Simulation summary

* a shorted capacitor of polar (Pca21) HfO2 (001) between W(110) electrodes, 8 cation planes thick, bcc W strained to fit the film, abrupt single-domain model, polarization counted from cubic fluorite: LDA on r2SCAN+rVV10 geometries (remark: the same calculation in HSE06 missed its lab check) electron injection barrier at the electrode from which the polarization points away 1.59 eV, Φn (P pointing toward the interface) 1.83 eV, hole injection barrier at the electrode from which the polarization points away 2.74 eV, hole injection barrier at the electrode to which the polarization points 2.49 eV
* H-passivated GaN(0001), except at the reaction site, reaction NH2* + H* → NH3(g) (recombinative desorption) at two neighbouring top atoms (Ga-NH2 and Ga-H), 75% H coverage of the top-layer atoms, lateral cell area 1.05 nm²: rev-vdW-DF2//r2SCAN+rVV10 (remark: r2SCAN+rVV10 missed its lab check on barriers; the surface rearranged as it relaxed) reaction barrier 1.44 eV, reverse barrier height with respect to the products in their adsorbed state 0.48 eV, overall activation energy, largest rise from any state to a later one, with desorption included 2.64 eV
* hafnium-doped rocksalt GaN, dopant site fraction 6.25%, compensating cation-vacancy site fraction 2.08%, zero external stress, random alloy modelled by one Ga44Hf3N48 SQS: DFT (LDA) (remark: not checked against measurements) cell length a 4.210 Å
* Si(100)-(2×1), with one Cl on each dimer atom, etch step (*O)(*Si)(*SiCl)SiCl + Cl2(g) → (*Si)(*SiCl)SiCl2 + *OCl (Cl2 breaking the Si-O back bond; O inserted in one of its back bonds), 1.18 nm² cell: r2SCAN+rVV10 (remark: not checked against measurements) energy change on forming the product from the separated reactants 1.93 eV
* amorphous ternary oxide containing gallium and zinc in a mole ratio of 1 to 5, O atom (neighbours Zn at 1.93 Å (which has 3 O), Zn at 1.94 Å (4 O), Zn at 2.04 Å (4 O), Zn at 2.10 Å (4 O); 2.91 Å from the defect) at an O vacancy (charge +1; the missing O was bonded to 4 Zn; nearest metals Zn at 1.5 Å, Zn at 2.0 Å, Zn at 2.0 Å, Zn at 2.9 Å and Zn at 3.5 Å): LAK on r2SCAN geometries (remark: a learned potential made the glass; this form is never the stable one in HSE06) integrated s spin density within the atom's PAW sphere 0.004 electrons, on-site p spin magnetisation within the PAW radius 0.053 electrons
* fluorinated α-Al2O3 (0001) surface with an F coverage of 10.2 nm⁻², ligand transfer F* + SiHCl(CH3)2 → Cl* + SiHF(CH3)2, which hands Cl to a top Al atom (originally bonded to 2 O and 2 F), 1.37 nm² surface cell: ωB97M-V//r2SCAN+rVV10 (remark: r2SCAN+rVV10 missed its lab check on barriers; the starting site has a lower form) activation energy Ea, referenced to the adsorbed state 0.48 eV, ETS relative to the separated reactants -0.29 eV, energy barrier of the back reaction from the adsorbed products 0.60 eV, overall energy barrier, desorption included (largest energy rise from any state to any later state) 0.68 eV
* amorphous ternary oxide containing indium and gallium in a mole ratio of 2 to 1, In atom (neighbours O at 2.09, 2.10, 2.10, 2.18 and 2.24 Å; nearest metal Ga at 3.06 Å; 2.33 Å from the defect) at an O vacancy (charge +1; the missing O was bonded to 3 In; nearest metals In at 1.9 Å, In at 2.1 Å, In at 2.3 Å, In at 3.4 Å and In at 3.4 Å): LAK on r2SCAN geometries (remark: not checked against measurements; a learned potential made the glass; the isotropic part lacks core polarization; this form is never the stable one in HSE06) Fermi contact term for ¹¹⁵In 47.2 MHz, smallest-magnitude principal value of the ¹¹⁵In hyperfine tensor 44.7 MHz, middle eigenvalue of the In-115 hyperfine matrix (ordered by magnitude) 46.0 MHz, ¹¹⁵In hyperfine coupling tensor principal component (largest in magnitude) 50.9 MHz
* Si–C bond hydrolysis of the low-k SiCOH model cluster Si(OH)3-CH3 in liquid water, 3 further explicit waters, in pure water, a second alternative to the lowest path found, dissociative path: LC-ωPBE-D3(BJ)/SMD//B3LYP-D4 (remark: this method missed its lab check) effective activation Gibbs energy at 25 °C (maximum rise above the lowest preceding minimum, reactants included) 207.0 kJ mol⁻¹
* PSG with a cation fraction P/(P + Si) of 1/9 (model Si32P4O74), reaction P-O + NH3 → P-NH2 + H-O of one molecule with one P-O bond, minimum from a search over such bonds: r2SCAN on r2SCAN+rVV10 geometries (remark: barely checked against measurements; the glass is a bond-switching model; probably about 0.2 eV too low, to judge by coupled cluster on molecules; a higher saddle may lie on the way) transition-state energy relative to the gas-phase molecule and pristine glass 1.28 eV
* substitutional In on one Al site 5.4 Å below the Al-terminated Al3Ti(110) surface: RPBE on rescaled rev-vdW-DF2 geometries (remark: the same calculation in rev-vdW-DF2 missed its lab check on pure metals) substitutional incorporation energy (In source: gaseous InH3 minus 3/2 H2, Al sink: crystalline Al) -0.86 eV
* an isolated pair of neutral Rb and Ba atoms, lowest electronic state found, head-on collision, by centre-of-mass energy: scalar-relativistic r2SCAN (remark: not checked against measurements) r_min at 1000 eV 0.701 Å, r_min at 3000 eV 0.4947 Å
* O-vacancy defect near the interface of an amorphous HfO2 film on amorphous SiO2, 5.5 Å from interface 1 in a-HfO2, coordinated by 3 Hf: DFT (r2SCAN) (remark: one site in one model; the same calculation in HSE06 missed its lab check) (+1/0) charge transition level above the VBM of amorphous HfO2 3.61 eV
* Si-H bond oxidation by H2O2 in water (SiGe cluster model Si(GeH3)F2-H), 3 additional explicit water molecules, 1 M etchant, stepwise oxidation: ωB97M-V/SMD//B3LYP-D4 (remark: this method missed its lab check) ΔE_elec of the reactant complex vs. separated reactants -27.0 kJ mol⁻¹, ΔEel(separated reactants → TS1, Si–O formation + H transfer) -11.1 kJ mol⁻¹, electronic energy ΔE of the addition intermediate referenced to the free reactants -22.0 kJ mol⁻¹, electronic energy change from the isolated reactants to the product complex -495.3 kJ mol⁻¹
* hydroxylated wurtzite ZnO(0001) with 5.6 nm⁻² bridging OH, dosed to an adsorbed HF coverage of 1.8 nm⁻², reaction HF(g) → HF(surface, split or whole), 1.08 nm² surface cell: rev-vdW-DF2//r2SCAN+rVV10 (remark: not checked against measurements; a rebuilt layer, which a real surface needn't reach; the polar slab has an unscreened field) mean energy change of the reaction on going from zero to this coverage -1.64 eV, average reaction energy from 0.9 per nm² to this coverage -1.65 eV
* t-zirconium dioxide, substitutional erbium impurity at the zirconium site (ErZr): DD-RSH-CAM (remark: this charge state isn't settled) d_min(Er–O), q = +1 2.16 Å, Er dopant offset from the lattice site at q = +1 0.09 Å, d_min(Er–O), q = -1 2.22 Å, Er dopant offset from the lattice site at q = -1 0.00 Å
* polar orthorhombic (Pca21) Hf0.5Zr0.5O2 with Y on 6.25% of the cation sites and compensating vacancies on 1.56% of the O sites, film orientation (001), biaxial strain +2%, one Hf15Zr15Y2O63 SQS, switching path: uniform, via Pbcm, oxygen through the cation planes: r2SCAN+rVV10 (remark: this method missed its lab check; real films switch at far lower fields) intrinsic coercive field from the maximum slope of the switching path, forward 16.5 MV/cm, intrinsic coercive field for backward switching, from the steepest slope of the energy path 15.6 MV/cm
* the reaction SiICH3* → SiCH3* + I* on Si-terminated tetragonal MoSi2(112): harmonic transition-state theory on r2SCAN+rVV10//rev-vdW-DF2 (remark: the same calculation in rev-vdW-DF2 missed its lab check on barriers; the saddle is mainly another motion than the bond's breaking) log10(k1/s⁻¹), forward step, T = 200 °C 10.5, log10(k1/s⁻¹), forward step, T = 300 °C 10.9, log10(k1/s⁻¹), forward step, T = 400 °C 11.1
* gaseous NbFCl2, name: dichlorofluoroniobium: ωB97X-D3(BJ) zero-point energy EZP 0.113 eV
* stack of two identically oriented GaS monolayers with a lateral offset midway between those of AbbA BccB and AbbA CaaC, site letters run upward, cations lowercase and anions uppercase, doped between two symmetric gate electrodes, Fermi statistics at 300 K, nuclei fixed: DFT (LDA) (remark: not checked against measurements) electronic free energy relative to AbbA BccB stacking with 3×10¹³ electrons per cm² 13.37 meV per unit cell
* SiFN(CH3)2* → SiN(CH3)2* + F* on the Si-terminated TaSi2(10-12) surface: rev-vdW-DF2 (remark: not checked against measurements) reaction energy for separately adsorbed reactants and products 0.25 eV
* substrate-free brookite-type TiO2 film ((001) orientation, 6 cation layers), reference cell for hkl: 9.2 × 5.4 × 5.1 Å, adsorbate loading per face: 1 H2O per 50 Å²: r2SCAN+rVV10 (remark: not checked against measurements; these methods wrongly put other TiO2 phases below rutile) ΔE vs. bulk rutile (P42/mnm) + free H2O at 0 K 218.8 meV per cation, energy of the parent bulk crystal relative to bulk rutile (P42/mnm) -15.8 meV per cation
* β polymorph of Ga2O3 (C2/m) with 6.3×10²⁰ chlorine atoms per cm³ in place of 1.11% of its oxygen atoms, periodic array of neutral dopants, site beside 3 Ga (1 of them tetrahedral), at the undoped r2SCAN lattice, site symmetry m: DFT (r2SCAN) (remark: not checked against measurements) average Cl nearest-neighbor distance 2.351 Å, minimum nearest-neighbor bond length d_min of Cl 2.285 Å, longest Cl nearest-neighbor bond length 2.384 Å, Cl off-center displacement 0.36 Å, average distance from the original host atom to its nearest neighbors before substitution 1.909 Å
* low-density amorphous InGaZnO4 (5.24 g/cm³), Zn atom (bonded to 4 O; 2.85 Å from the defect) at interstitial H (charge +1; as a hydroxyl; nearest metals Ga at 2.4 Å, Ga at 2.5 Å, Zn at 2.9 Å, Zn at 3.1 Å and Ga at 3.2 Å): DFT (r2SCAN) (remark: such values missed their lab check; a learned potential made the glass) ⁶⁷Zn quadrupole coupling constant (C_Q) 21.2 MHz, asymmetry ηQ of the quadrupole coupling tensor 0.14
* 4H-SiC (P63mc) with N on 2.08% of the C sites (1.0×10²¹ cm⁻³), periodic array of neutral dopants, site beside 4 Si (quasi-cubic), at the undoped r2SCAN lattice, site symmetry 3m, no spin-orbit coupling: TASK on r2SCAN geometries (remark: the same calculation in HSE06 missed its lab check; another form is close in energy, and other methods may prefer it) theoretical ΔEg (undoped host, same electron density, jellium background) -0.026 eV, optical mass m_opt with the donors replaced by host atoms and jellium at the same free-electron count 0.417 m0, unscreened plasma energy Ep of the undoped host with an equal conduction-electron density on a uniform positive background 1.83 eV
* bare r-SnO2(110) (r = rutile), reaction Sn* + 2 BCl3(g) → [2 B in Sn's place, with 2 Cl adsorbed]* + SnCl4(g) at a top Sn atom (originally bonded to 5 O), 1.29 nm² surface cell: r2SCAN+rVV10 (remark: not checked against measurements; sensitive to the slab's thickness) reaction energy ΔE of the surface conversion -4.03 eV
* gaseous VO2⁻, triplet, anion of: vanadium dioxide: ωB97X-D3(BJ) vanadium–oxygen distance (centre to ligand) 1.639 Å, angle subtended at V by two O atoms 123 °
* model 4 of a 4H-SiC slab with SiO2-covered polar surfaces, regular C-C bond (charge +2; 1.2 Å into the 4H-SiC from the interface at the Si face (0001) of 4H-SiC; nearest its centre are C at 0.8 Å, C at 0.8 Å and C at 2.0 Å) in a stack: PBEsol on HSE06 geometries (remark: atoms' shifts narrowly missed their lab check; one small model of the interface; a bond of the stack has broken) change in C 1s binding energy on introducing the defect (initial-state model, single atom, lower in value of 2 kinds of site 0.8 Å from the defect centre) 1.53 eV, initial-state C 1s core-electron binding energy shift (ΔCEBE) induced by the defect on one atom lying 0.8 Å from its centre, the higher in value of 2 classes at that radius 2.30 eV, defect-induced initial-state C 1s binding-energy shift averaged over 2 atoms 2.0 Å from the defect center 1.33 eV, initial-state shift in the 2p binding energy of one silicon atom caused by the defect centered 2.3 Å away 1.14 eV, initial-state shift in the 2p binding energy of one silicon atom caused by the defect centered 2.4 Å away 1.61 eV, initial-state shift in the 2p binding energy of one silicon atom caused by the defect centered 2.5 Å away 0.98 eV
* NiHF → NiH + F (gas phase): B2GP-PLYP-D3(BJ)//ωB97X-D3(BJ) (remark: not checked against measurements; spin-contaminated) bond dissociation energy D_0 4.74 eV
* amorphous HfO2 with 6.7×10¹⁴ OH/cm², reaction O-[C4H12NSi]* + Hf(OtBu)4 → O-Hf(OtBu)3* + [C4H12NSi]OtBu (Hf(OtBu)4 = tetrakis(tert-butoxo)hafnium) at a full inhibitor layer of bis(dimethylamino)dimethylsilane (bound by SiMe2(NMe2)2 + H* → SiC4H12N* + C2H7N; 1.7 per nm²), surface cell area 1.19 nm², p = 10 Pa: transition-state theory on optB88-vdW//r2SCAN+rVV10 (remark: not checked against measurements; crowded by its periodic images; from a constrained structure, not a true saddle; one patch of a glass that a learned potential made; the separated products may be too high; with estimated vibrations) log₁₀ of the net reaction rate per surface site (s⁻¹) at 150 °C, side reactions ignored -17.8, log₁₀ of the net reaction rate per surface site (s⁻¹) at 250 °C, side reactions ignored -14.7, log₁₀ of the net reaction rate per surface site (s⁻¹) at 350 °C, side reactions ignored -13.0
* 4H-silicon carbide, vacancy-chlorine pair (VSi–ClC), 4H polytype, charge -1, on the Si site with 4 C at 1.88 to 1.89 Å and the C site with 4 Si at 1.88 to 1.90 Å, atom: C with 3 Si at 1.78 to 1.79 Å, 2.1 Å from the defect: PBEsol ΔSCF on r2SCAN geometries (remark: such values missed their lab check) C 1s BE shift referenced to the same crystallographic site in the pristine host -2.12 eV, C 1s XPS chemical shift vs. the mean of all carbon sites in the defect-free crystal -2.14 eV
* O vacancy decorated with NH near the interface of amorphous Al2O3 on amorphous InGaZnO4, 0.4 angstroms inside the Al2O3 (amorphous) from interface 2: HISS (remark: one site in one model; shallow levels aren't counted; the passivant doesn't stay bonded at the defect; includes a wider rearrangement of the stack; a charge that is stable in HSE06 wasn't tried in r2SCAN) stable charge state at the a-InGaZnO4 VBM 4 e, most stable charge state when EF lies at the CBM of a-InGaZnO4 0.00 e
* adlayer of RuCp on Ru(0001), surface cell area 1.59 nm²: r2SCAN+rVV10//rev-vdW-DF2 (remark: not checked against measurements; a forced packing, past saturation) average formation energy per adsorbate at a coverage of 5.0 nm⁻², relative to bulk Ru and gas-phase CH4 and H2 6.36 eV